Task: estimate the DFT-PBE result for rhombohedral Na₃SbS₃ (R3c).
Answer: volume per atom 25 Å3/atom

Task: estimate the DFT (r2SCAN) result for tetragonal RhPdKF₆ (P4mm).
Answer: density 4.31 g/cm3, energy above the lowest-energy combination of other phases 99 meV atom⁻¹, E_coh 3.63 eV per atom and density of states at the Fermi level 0.14 per eV per atom

Q: What does r2SCAN+rVV10 give for AlPO4 (Cmcm)?
A: The density is 3.53 g/cm3, the energy above the lowest-energy combination of other phases is 26 meV atom⁻¹ and the E_coh is 5.98 eV per atom.
In experiments on AlPO4 (berlinite, P3121), the density is 2.58 g/cm³.

Task: estimate the the free ion's multiplets result for Sm2MgSi2 (P4/mbm).
Answer: effective magnetic moment of the free f ion at 300 K 1.6 Bohr magnetons

Task: estimate the r2SCAN+U result for tetragonal MnCuF₄ (I4₁md).
Answer: density 4.31 g/cm3 and energy above the lowest-energy combination of other phases 19 meV atom⁻¹

Q: What does r2SCAN+rVV10 give for tetragonal CuTlTe₂ (I4̄2d)?
A: The volume per atom is 31 Å3/atom.

Task: estimate the an optimally tuned hybrid (PBE-based, with a spin-orbit correction) result for monoclinic LiNa₃Ge₂O₆ (C2/m).
Answer: calculated difference between the minimum direct gap and the fundamental gap with the optimally tuned hybrid functional 0.20 eV

Q: What does DFT-PBE give for orthorhombic TaCu₂KS₄ (Ama2)?
A: The net magnetic moment μ is 0.0 Bohr magnetons per atom.

Task: estimate the DFT-PBE result for trigonal Fe₂BaO₄ (P3̄1m).
Answer: density 4.70 g/cm3, energy above the lowest-energy combination of other phases -85 meV atom⁻¹ and E_coh 5.32 eV per atom
When Fe2BaO4 (hexagonal, P63/mmc) is measured, the density is 4.78 g/cm³ (298 K, X-ray).

Q: What does an optimally tuned hybrid (PBE-based) give for orthorhombic ScHg₂TlF₆ (Pmmm)?
A: The optimally tuned αSR is 46.6 % and the position variance ⟨r²⟩ − ⟨r⟩² of the tuning Wannier function is 2.25 Å².

Q: What does PBEsol+DMFT at 600 K, paramagnetic give for orthorhombic CuSrBa₃O₅ (Cmcm) (double counting: following, kelvin: 600)?
A: The largest long-lived local moment along one axis in paramagnetic DMFT is 0.8 Bohr magnetons and the largest equal-time local moment ⟨m_z²⟩^(1/2) from dynamical mean-field theory (DMFT) is 0.92 Bohr magnetons.

Task: estimate the DFT (r2SCAN) result for cubic KRbO (P4̄3m).
Answer: net magnetic moment μ 0.0 Bohr magnetons per atom